1. CsBrF6 [R-3m], +2.25% biaxial strain in the (11-20) plane, other dimensions held: HISS+SOC lowest ω_opt(Γ) (< 0 if imaginary) -30.24 1/cm
2. silver tetrachloroaurate (AgAuCl4) [C2/c], biaxially strained by +1% in the (001) plane: PET-OMAD-S+D3(BJ) (machine-learned potential) E_strain 0.297 meV per atom, mean in-plane stress σ∥ (positive = tensile) 0.214 GPa
3. TaNbC2 [P-6]: PBEsol calculated band gap 0.00 eV
4. Lu3Zr [Pm-3m]: r²SCAN E_f 0.09 eV per atom
5. ScNiAs [F-43m]: r²SCAN lowest ω_opt(Γ) (< 0 if imaginary) 208.5 1/cm, lattice thermal conductivity at room temperature, averaged over x, y and z 15.26 W/m·K, average lattice thermal conductivity of the isotopically pure crystal at room temperature 15.75 W/m·K
6. Al3P2As [I-4m2], +1% biaxial strain in the (110) plane: GFN1-xTB (tight binding) average volume per atom 21.7 Å^3/atom
7. NbV5 [C2/m]: PET-OMat-S (machine-learned potential) average volume per atom 14.3 Å^3/atom
8. HfNbF6 [Fm-3m]: r²SCAN crystal density 4.465 g/cm^3, average nearest-neighbor distance 2.037 Å, lattice parameter a 8.307 Å, mean distance d_avg of the 6 nearest atoms from the Hf site 2.024 Å
9. diamond-cubic Ge [Fd-3m]: r2SCAN-L D(E) averaged from about 0.2 eV below to about 0.2 eV above EF 0.007 states/eV per atom
10. B1 hafnium(III) nitride, sheared by +1.8% between the [001] and [110] axes: r²SCAN average nearest-neighbor distance 2.263 Å, shortest Hf–X distance (X in the first shell) 2.263 Å, longest Hf bond length in the first coordination shell 2.263 Å
11. TaVWRu [P4mm], -3% [110] uniaxial strain: r²SCAN average volume per atom 15.0 Å^3/atom
12. Mg2Y3Sc [P4/mmm]: PET-OMAD-S (machine-learned potential) bulk modulus K 41 GPa
13. Ni4LiCu [P2/m]: r2SCAN+rVV10 average volume per atom 10.7 Å^3/atom
14. RhTeS2 [C2/m], biaxially strained by +2.4% in the (001) plane: HISS calculated band gap 0.00 eV
15. TaAu [Pm-3m], 1/1 superlattice: PBEsol average volume per atom 17.4 Å^3/atom
16. Hf3NbCN3 [Pm-3m]: PBEsol D(E) averaged from about 0.2 eV below to about 0.2 eV above EF 0.324 states/eV per atom
17. Pt2PdSi [Fmmm]: r²SCAN E_f -0.53 eV per atom
18. LaNiBi2 [P4/nmm]: r²SCAN average volume per atom 26.3 Å^3/atom
19. Zr4AlSn [I422]: HSE06 D(E) averaged from about 0.2 eV below to about 0.2 eV above EF 0.541 states/eV per atom
20. MgZrIrCo [F-43m]: PBEsol+DMFT maximum dynamically screened moment of a d shell in the paramagnetic state 0.233 μB, largest unscreened (instantaneous) d-shell local moment 1.430 μB, quasiparticle mass enhancement 1.448
21. PtN2O2 [R-3m]: LDA (remark: doubtful: it relaxed to a cell whose proportions differ from the given one's by over 8%) lowest ω_opt(Γ) (< 0 if imaginary) 64.10 1/cm, mean electronic dielectric constant ε∞ 5.246, long-wavelength index of refraction (isotropic average) 2.290, signed birefringence (nε − nω) -0.851
22. GaAlSb2 [P21/m]: r²SCAN average electron effective mass 0.20 m_0
23. Sc2InAlN4 [R3m]: PBEsol static εr 38.0
24. InSb2AlP3As [Amm2]: PBEsol mean interatomic distance between antimony and its 4 nearest neighbouring atoms 2.716 Å